Simulation summary

DFT (PBEsol) gives BaSr$_{2}$Pb$_{3}$S$_{6}$ in #12 a transverse speed of sound in a polycrystal of 2.271 km/s and an elastic Debye temperature of 250.4 K. PET-MAD-S 1.6 (machine-learned potential) gives Sr$_{2}$CdSe$_{2}$F$_{2}$ in #115 an energy of formation of -2.73 eV per atom. HSE06 hybrid DFT gives CaMgGa3 in I-4m2 an elastic constant C33 of 131.9 GPa, an elastic constant C44 of 43.30 GPa, a Poisson's ratio (Hill average) of 0.191, a longitudinal speed of sound in a polycrystal of 5.001 km/s, a transverse speed of sound in a polycrystal of 3.091 km/s and an elastic Debye temperature of 367.8 K. r2SCAN meta-GGA predicts that Ga$_{2}$NAs in #156 (ε$_{biax}$ = -1% in the (0001) plane) has a density of states within about 0.2 eV of the Fermi level of 0.114 states/eV per atom, a Drude plasma energy (mean over directions) of 2.489 eV, a Drude plasma energy (in the basal plane) of 2.726 eV, a Drude plasma energy (along c) of 1.927 eV, a resistivity times mean free path, ρλ (mean over directions) of 48.81 10⁻¹⁶ Ω m² and a resistivity times mean free path, ρλ (in the basal plane) of 39.57 10⁻¹⁶ Ω m². PET-OMat-S (machine-learned potential) predicts that CaZnVO$_{4}$ in #74 has a volume of 12.8 Å³ per atom. PBEsol+D4 gives RbNaTeBr6 in P312 a mean electronic relative permittivity of 3.571, a long-wavelength refractive index (mean over directions) of 1.890 and a birefringence (extraordinary less ordinary index) of -0.055. DFT (PBEsol) gives BaAu$_{2}$P$_{4}$ in #70 an energy of formation of -0.49 eV per atom. MACE-MPA-0 (machine-learned potential) predicts that LaAg2Al2 in I4/mmm (+2% uniaxial strain along [110]) has an energy relative to the unstrained cell of 1.703 meV/atom and a uniaxial stress, positive in tension of 1.245 GPa.